Computed values

amorphous SiO2 with 4.1 OH per nm², HfCl4 adsorbed, 1.45 nm² cell, gas at 10 Pa by transition-state theory on rev-vdW-DF2//r2SCAN+rVV10 (remark: not checked against measurements; one patch of a glass that a learned potential made; the slab has a lower form) → log10 of the equilibrium fractional coverage by the intact molecule at 250 °C, ignoring reactions -4.4
bare tungsten(110), Mo(CO)6 adsorbed on a full inhibitor layer of butylamine (bound by BuNH2 → C4H10N* + ½ H2; 6.1 per nm²), less one molecule per cell,, 1.48 nm² periodic slab, gas held at 10 Pa by transition-state theory on r2SCAN+rVV10 (remark: not checked against measurements; it binds more strongly between the inhibitors; rates may be too high at low temperature; with estimated vibrations) → log10 of the equilibrium fractional coverage by the intact molecule at 250 °C, ignoring reactions -9.5